fcc Cu by DFT-LDA => density of states N(E) averaged over approximately EF ± 0.2 eV 0.289 states/eV per atom, average vF 11.11 10⁵ m/s